First-principles data

## monoclinic Ga2O3, Pt dopant on a Ga site, Ga site with 6 O ligands, mean bond length 2.00 Å, net spin moment 1 μB when the charge is 0 and 0 μB when it is -1
HISS results
mass-weighted displacement ΔQ between the charge states (0/-1): 2.87 amu^½ Å
largest displacement of an atom between the charge states (0/-1): 0.45 Å

## 4H-SiC (P63mc), Se on C's site, on the hexagonal site of C, net spin 1 μB at charge +1 and 0 μB at charge 0
DFT (r2SCAN) results
mass-weighted displacement ΔQ between the charge states (+1/0): 1.08 amu^½ Å
largest displacement of an atom between the charge states (+1/0): 0.15 Å

## α-quartz SiO2, Sn dopant on a Si site next to an O monovacancy, spin magnetic moments of 1 and 0 μB in charge states +1 and 0, respectively
DFT (r2SCAN) results
remark: one charge is never the lowest (negative U)
mass-weighted displacement ΔQ between the charge states (+1/0): 9.62 amu^½ Å
largest displacement of an atom between the charge states (+1/0): 1.39 Å

## beta-Si3N4, Au interstitial, spin magnetic moments of 1 and 0 μB in charge states 0 and -1, respectively
DFT (r2SCAN) results
mass-weighted displacement ΔQ between the charge states (0/-1): 1.28 amu^½ Å
largest displacement of an atom between the charge states (0/-1): 0.11 Å

## zincblende SiGe, Si monovacancy next to the F interstitial, alloy with ordered site occupancy, spin-only moment 2 μ_B at charge state -1, 1 μ_B at charge state -2
HISS results
remark: the same atoms are lower as another defect; the spin is unsure
mass-weighted displacement ΔQ between the charge states (-1/-2): 3.94 amu^½ Å
largest displacement of an atom between the charge states (-1/-2): 0.52 Å

## monoclinic HfO2 (P21/c), C on O's site, on the O site with 3 Hf neighbours at a mean 2.08 Å, net spin 0 μB at charge +2 and 1 μB at charge +1, in a metastable form at charge +2
HISS results
remark: one charge is never the lowest (negative U); the spin is unsure; a lower electronic state was found
mass-weighted displacement ΔQ between the charge states (+2/+1): 2.59 amu^½ Å
largest displacement of an atom between the charge states (+2/+1): 0.17 Å

## wurtzite GaN (P63mc), W on Ga's site, net spin 0 μB at charge +3 and 1 μB at charge +2
hybrid DFT (HSE06) results
mass-weighted displacement ΔQ between the charge states (+3/+2): 1.41 amu^½ Å
largest displacement of an atom between the charge states (+3/+2): 0.08 Å

## alpha-Al2O3, Rh interstitial, spin magnetic moments of 2 and 1 μB in charge states +1 and 0, respectively
HISS results
mass-weighted displacement ΔQ between the charge states (+1/0): 5.61 amu^½ Å
largest displacement of an atom between the charge states (+1/0): 0.47 Å

## diamond cubic Si (Fd-3m), Pt on Si's site next to Sn on Si's site, net spin 1 μB at charge +1 and 0 μB at charge 0
DFT (r2SCAN) results
remark: the spin is unsure
mass-weighted displacement ΔQ between the charge states (+1/0): 2.28 amu^½ Å
largest displacement of an atom between the charge states (+1/0): 0.11 Å

## AlN, Ge dopant on a N site, spin magnetic moments of 0 and 1 μB in charge states +5 and +4, respectively
DFT (r2SCAN) results
remark: one charge is never the lowest (negative U); an unsure charge correction
mass-weighted displacement ΔQ between the charge states (+5/+4): 8.80 amu^½ Å
largest displacement of an atom between the charge states (+5/+4): 0.86 Å

## O_i near the interfaces of HfO2 with a SiO2 interlayer on Si(001), d = 0.6 Å into Si from interface 1, upper SiO2/Si(001) face, 2-fold Si coordination for q = 0, 2-fold for q = -2
hybrid DFT (HSE06) results
remark: one site in one model; a metastable level; this method missed its lab check; includes rebonding
mass-weighted displacement ΔQ between the charge states (-1/-2): 13.4 amu^½ Å

## baddeleyite (ZrO2), Ca dopant on a Zr site, spin magnetic moments of 0 and 1 μB in charge states 0 and -1, respectively
HISS results
remark: one charge is never the lowest (negative U)
mass-weighted displacement ΔQ between the charge states (0/-1): 6.41 amu^½ Å
largest displacement of an atom between the charge states (0/-1): 1.22 Å

## HfZrO4 (Pc), Cu dopant on a Hf site, total spin moment of 3 μB in the +2 charge state and 4 μB in the +1 charge state, with a metastable structure in the +1 charge state
DFT (r2SCAN) results
remark: the same atoms are lower as another defect; one charge is never the lowest (negative U); one charge would lose its carrier to a band
mass-weighted displacement ΔQ between the charge states (+2/+1): 9.61 amu^½ Å
largest displacement of an atom between the charge states (+2/+1): 0.96 Å

## MgO, P dopant on an O site, spin magnetic moments of 1 and 0 μB in charge states 0 and -1, respectively
DFT (r2SCAN) results
mass-weighted displacement ΔQ between the charge states (0/-1): 1.28 amu^½ Å
largest displacement of an atom between the charge states (0/-1): 0.08 Å

## oxygen vacancy near the a-Al2O3/a-SiO2 interface, z = 3.1 Å into a-SiO2 (z = 0 at interface 1), bonding neighbors: 2 Si
hybrid DFT (HSE06) results
remark: one site in one model; includes a wider rearrangement of the stack; this method missed its lab check; includes rebonding
mass-weighted displacement ΔQ between the charge states (+2/0): 22.4 amu^½ Å

## threefold-coordinated N with a dangling bond (bonded to three Ga) near the HfO2/GaN(0001) interface, HfO2/GaN interface 2, nitrogen-polar (000-1) orientation of the GaN, 1.3 Å into the GaN
hybrid DFT (HSE06) results
remark: one site in one model; a metastable level; the defect moves or rebonds away from this site; this method failed its lab check on Si and SiC; includes rebonding
mass-weighted displacement ΔQ between the charge states (+1/0): 8.6 amu^½ Å